Computed values

compound; space group; case; functional; remark; ionization potential [eV]; experimental value
m-O₂Zr (010); -; 10.5 Å thick layer; optB88-vdW; -; 3.99; -
Bi2Sb2Se3Te3; -; neutral Te vacancy (next to 3 Bi) in a sheet, 20-atom cell; HSE06@PBE; doubtful; 4.85; -
Bi₂Te₃; R3̄m; atomically thin sheet, 2-layer; PBE+D3(BJ); -; 4.98; Bi2Te3 (R-3m): ionisation energy = 5.3 eV (photoemission threshold)
CaMg2Sb2; -; (0001) film, about 8 Å thick, with Cd for the outermost Mg; HSE06@PBE; -; 4.38; -
corundum-type In₂O₃ (101̄1); -; 9.2 Å thick layer; HSE06@PBE; -; 7.97; In2O3 (Ia-3): ionisation energy = 8.15 eV
Hf₂S₃Se₃Sn; Cm; atomically thin sheet, 1 monolayer; PBE0@PBE; -; 6.75; -
molybdomenite (O₃PbSe); -; atomically thin sheet, 1 monolayer; rev-vdW-DF2; -; 6.15; -
c-Si (111); -; slab thickness 12.6 Å, H-passivated; RPBE; -; 4.79; -
Al₂NP (112̄0); P3m1; 5.2 Å thick layer; DFT (PBE); -; 5.36; -
ordered GeS₀.₅Se₀.₂₅Te₀.₂₅; Pm; atomically thin sheet, 1 monolayer; HSE06@PBE; -; 4.60; -
Ca4CTeI2; C2/m; (010) surface, 10.4 Å film; DFT (PBE); -; 2.89; -
BaSrF4; Pmn21; (100) surface, 4.0 Å film; DFT (PBE); -; 7.81; -
ordered SnS₀.₇₅Se₀.₂₅; Pm; atomically thin sheet, 2-layer; rev-vdW-DF2; doubtful; 4.36; -
w-BN; P63mc; (10-10) surface, 6.6 Å film; optB88-vdW; -; 5.94; -
AlN₂Y (112̄0); P3m1; 6.9 Å thick layer; DFT (PBEsol); -; 3.96; -
rock-salt FRb (001); Fm3̄m; 11.5 Å thick layer; HSE06@PBE; -; 7.43; -